DFT results

formula & system & theory & remark & result \\
\hline
splitting of MoO$_{2}$(C$_{2}$H$_{4}$)Br* into co-products MoO$_{2}$Br* and C$_{2}$H$_{4}$* on the (110) face of molybdenum & - & harmonic transition-state theory on r2SCAN+rVV10//rev-vdW-DF2 & the same calculation in rev-vdW-DF2 missed its lab check on barriers & log10 of the forward rate constant in s⁻¹ at 200 °C 7.4; log10 of the forward rate constant in s⁻¹ at 300 °C 8.5; log10 of the forward rate constant in s⁻¹ at 400 °C 9.2; log10 of the reverse rate coefficient in s⁻¹ per surface site at 300 °C, for unit coverages of the reacting species 6.4 \\
reaction Ru(acac)* + O* → Ru* + CH3C(O)2CHC(CH3)O* on Ru(10-11) & acac: acetylacetonate & harmonic transition-state theory on rev-vdW-DF2 & this method missed its lab check on barriers; close to its periodic image, so may depend on the cell's size; the saddle is only one stage's, and another may be higher; the barrier may be too low, as DFT didn't follow the whole path; DFT didn't follow the whole path; the saddle is mainly another motion than the bond's breaking & log10(k$_{f}$/s⁻¹) at 200 °C, per site at unit coverages -9.1; log10(k$_{f}$/s⁻¹) at 300 °C, per site at unit coverages -5.3; log10(k$_{f}$/s⁻¹) at 400 °C, per site at unit coverages -2.7 \\